{"formula": "CdRuNi2C", "sg": "P4/mmm", "xc": "AM05", "formation energy [eV/atom]": 0.02}